First-principles data

Calculations on a (11-20)-oriented MgLaCu2Ga2 surface (space group P-3m1, #164) (8.5 Å thick film) with HSE06 yield a workfunction of 3.79 eV. With HSE06, we obtain for gallium-site zinc (site 1 of 5) in InGa5PSb5 (space group P3m1, #156) (1/20 substitution) (remark: doubtful) a net spin magnetisation per cell of 0.000 μ_B and a largest atomic spin magnetic moment of 0.000 μ_B. Calculations on a neutral vacant palladium site (next to 1 Se and 5 Te) in Pd2Te3Se (space group P2_1, #4) (24 atoms/cell) with vdW-DF-C09 yield a computed gap between the highest occupied and lowest unoccupied levels of 0.000 eV. Calculations on Zn substituting for Co (site 2 of 2) in Co3Ni (space group I4/mmm) (1 in 24) with PBEsol yield a substitutional energy of -0.07 eV.